Calculations on a surface O atom (bonded to H and 2 Al; donating an H bond to O; 2.5 Å below the adsorbate-free surface's top heavy atom) beside reacted CF3COOH (split into C2F3O2 (on Al) and H (on O)) on amorphous Al2O3 with 7.2 OH per nm² (coverage 0.90 per nm²) with HSE06 ΔSCF on r2SCAN+rVV10 geometries (remark: its lab check passed, but had no case like this; one small patch, and a learned potential made the glass; the surface is metastable, as it has a lower form; other products may be lower) yield a BE(O 1s) relative to E_vac of the surface prior to adsorption (single-line experimental calibration) of 538.14 eV and an O 1s CLS relative to the substrate component of 2.15 eV. Calculations on an O atom (bonded to H and C, and to Ti of the surface) of intact adsorbed HCOOH on clean C54 TiSi2(001) surface (adsorbate coverage of 0.64 per nm²) with r2SCAN ΔSCF on r2SCAN+rVV10 geometries (remark: its lab check passed, but had no case like this; the thin slab distorts; the surface is metastable, as it has a lower form) yield a binding energy of the O 1s photoemission line (zero at the Fermi level, calibrated using one measured line) of 533.99 eV.